Computed values

As1 Pt1 Sb1 in #198
functional: r²SCAN
average volume per atom: 20 Å^3/atom

Al1 H1 O2 in #31
functional: crystal optics for second-harmonic generation (r2SCAN's bands, shifted to HSE06's gap)
min. phase-matched λ$_{2ω}$: 230 nm
Δn(1064 nm): 0.048
measured: Al1 H1 O2 (diaspore, Pnma): size of the birefringence 0.048 (at 589 nm, gamma minus alpha)